First-principles data

Be2CdHgSe4 (space group I-42m) was studied in DD-RSH-CAM, where its theoretical band gap equals 2.17 eV. Within r2SCAN+SOC, Ga4HfTi2 (space group Immm) is found to have a density of states within about 0.2 eV of the Fermi level of 0.445 states/eV per atom. Within GGA-PBEsol, Cd3S3Te2Zn2 (space group R3m) is found to have a shear modulus (Hill average) of 18.69 GPa, a Young's modulus (Hill average) of 50.31 GPa, an elastic constant C11 of 81.89 GPa, an elastic constant C12 of 40.19 GPa, an elastic constant C13 of 37.41 GPa and an elastic constant C33 of 98.48 GPa. CoAl2 (space group Fm-3m) was studied in vdW-DF3-opt1, where its density of states within about 0.2 eV of the Fermi level equals 0.622 states/eV per atom, its mean Fermi velocity equals 5.729 10⁵ m/s, its shear modulus (Hill average) equals 52.45 GPa, its Young's modulus (Hill average) equals 137.8 GPa, its elastic constant C11 equals 200.8 GPa and its elastic constant C12 equals 84.98 GPa. Within MS2, Cd3Se2Te (space group P3m1) is found to have a theoretical smallest direct gap of 0.407 eV. Pb4Se3Te (space group R3m) was studied in HSE, where its theoretical smallest direct gap equals 1.736 eV. BaIrO6Si (space group P312) (+4.5% shear, axes [0001] and [11-20]) was studied in DFT-LDA, where its theoretical band gap equals 0.00 eV. Within GGA-PBEsol, ZrMnGe (space group P-62m) (spins up-up-down) is found to have a mean distance to the nearest neighbour of 2.588 Å. Within EAM (force field), Co5Cu7 (space group Cmmm) (remark: without LO-TO splitting) is found to have a highest zone-center phonon frequency of 297 cm-1. La3S7Ta (space group Cmcm) was studied in HSE, where its theoretical smallest direct gap equals 2.074 eV. BaO6Ta4 (space group P4/mmm) was studied in MACE-MPA-0 (machine-learned potential), where its elastic constant C44 equals 84.03 GPa, its Poisson's ratio (Hill average) equals 0.314, its longitudinal speed of sound in a polycrystal equals 5.291 km/s, its transverse speed of sound in a polycrystal equals 2.756 km/s and its elastic Debye temperature equals 385.7 K. Nb2Pt (space group P4/nmm) was studied in r²SCAN, where its volume equals 17.2 Å³/atom.